Calculated properties

- tetragonal RbNa2SbO4 (space group #121), (100) face, 5.9 Å film: DFT-HSE06 surface energy 0.41 J/m²
- Hf3Zr3GaBi2 (space group P-62m), (10-10) surface, 13.2 Å film: PET-MAD-S 1.6 (machine-learned potential) surface energy 1.42 J/m²